Simulation summary

Th2S2SeH2 in R-3m, No. 166, 2D form, 3L by TASK (remark: doubtful) -> mh* (harmonic average over directions) 1.021 m_e
ZrSnS4 in Pmc21 by LAK -> mh* (harmonic average over directions) 0.925 m_e
Sr6Te4SSe in C2/m, No. 12 by DFT (PBEsol) -> mh* (harmonic average over directions) 0.367 m_e, ΔH_mix relative to Sr6S5Se (C2/m) and Sr6Te5Se (C2/m) 22.09 meV atom⁻¹
Cd2HgS2Se in Imm2 by DFT (r2SCAN) -> mh* (harmonic average over directions) 0.219 m_e
PbCdSn2Se2S2 in C2/m, No. 12 by MS-PBEl (remark: doubtful) -> mh* (harmonic average over directions) 0.233 m_e
BaSr3Po4 in Pm-3m, No. 221 by DFT (PBEsol) -> mh* (harmonic average over directions) 0.243 m_e, G_VRH 17.78 GPa, VRH-averaged elastic modulus E 44.70 GPa, highest zone-center phonon frequency of the computed cell 111.0 1/cm, ΔH_mix relative to BaPo (Fm-3m) and SrPo (Fm-3m) 14.41 meV atom⁻¹, isotropic Poisson ratio (VRH) 0.257
Ba2Sr2SeTe3 in Cmmm, No. 65 by DFT-LDA -> mh* (harmonic average over directions) 0.411 m_e
Cs3TlK4S4 in Pm by DFT (r2SCAN) (remark: doubtful) -> mh* (harmonic average over directions) 1.947 m_e
Cd2SeS in Pmc21, No. 26 by DFT (r2SCAN) -> mh* (harmonic average over directions) 0.350 m_e
NaAgGa2Te4 in I-4, No. 82 by hybrid DFT (HSE06) -> mh* (harmonic average over directions) 0.319 m_e
WMoS2Te2 in Pm, No. 6 by r2SCAN+rVV10 -> mh* (harmonic average over directions) 1.127 m_e
Cu2ZnHg3B2Se8 in C2, No. 5 by DFT (r2SCAN) (remark: doubtful: the gap is so narrow that the bands may be inverted) -> mh* (harmonic average over directions) 0.129 m_e
Ga2TeSe in P63mc, No. 186 by rev-vdW-DF2 -> mh* (harmonic average over directions) 0.192 m_e
SrBi2O4 in R-3m, No. 166 by rev-vdW-DF2 -> mh* (harmonic average over directions) 1.096 m_e
Tl4InBr5 in I4/m, No. 87 by DFT (r2SCAN) -> mh* (harmonic average over directions) 0.510 m_e
Ga2Se5 in C2/m, No. 12 by rev-vdW-DF2 -> mh* (harmonic average over directions) 0.743 m_e
SiBiTe3 in R-3, sheet, 2 layers by rVV10 -> mh* (harmonic average over directions) 0.517 m_e
Pt2SSe2Te in P21, No. 4, 2D form, 1 monolayer by r2SCAN+rVV10 -> mh* (harmonic average over directions) 0.690 m_e
InAl4As4Sb in Cm, No. 8 by optPBE-vdW -> mh* (harmonic average over directions) 0.190 m_e
TlAsS2 in P-1, No. 2 by GLLB-SC -> mh* (harmonic average over directions) 0.599 m_e
Hf3SnS8 in P2/m, No. 10 by r2SCAN+D3(BJ) -> mh* (harmonic average over directions) 0.979 m_e
CdAt2 in R-3m, sheet, 1 layer by LAK -> mh* (harmonic average over directions) 0.507 m_e
InAl2Ga2Sb5 in Imm2, No. 44 by r2SCAN+D4 -> mh* (harmonic average over directions) 0.120 m_e, median energy of optical excitations 3.538 eV
barium yttrium oxide in Fd-3m, No. 227 by AM05 -> mh* (harmonic average over directions) 1.395 m_e
KClF2 in R-3m by DFT (PBEsol) (remark: doubtful) -> mh* (harmonic average over directions) 3.328 m_e
SrScAgTe3 in P21/m by DFT (r2SCAN) -> mh* (harmonic average over directions) 0.375 m_e
AgAu3Cd2O8 in P-1, No. 2 by DFT (r2SCAN) -> mh* (harmonic average over directions) 2.399 m_e, ΔH_mix relative to Ag2CdO4 (I41/a) and Au2CdO4 (I41/a) -3.685 meV atom⁻¹
SnCdHg2S4 in I-4, No. 82 by DFT (r2SCAN) -> mh* (harmonic average over directions) 0.997 m_e
Cd4ZnHgS4Se2 in Cm by DFT (PBEsol) -> mh* (harmonic average over directions) 0.230 m_e, G_VRH 18.03 GPa, VRH-averaged elastic modulus E 49.16 GPa, highest zone-center phonon frequency of the computed cell 294.9 1/cm, ΔH_mix relative to Cd2HgS2Se (Cmc21) and Cd2ZnS2Se (Cmc21) 3.725 meV atom⁻¹, isotropic Poisson ratio (VRH) 0.364
RbNaCdO2 in C2/c, No. 15 by DFT (PBEsol) -> mh* (harmonic average over directions) 1.172 m_e, G_VRH 11.33 GPa, VRH-averaged elastic modulus E 31.62 GPa, isotropic Poisson ratio (VRH) 0.395, longitudinal wave speed cL in a polycrystal 3.724 km s⁻¹
Li2ReBr6 in P-31m, No. 162 by DFT (r2SCAN) (remark: not the ground state; doubtful) -> mh* (harmonic average over directions) 1.456 m_e
Zn3NiO4 in Cmmm, No. 65 by DFT (PBEsol) (remark: not the ground state; doubtful) -> mh* (harmonic average over directions) 0.905 m_e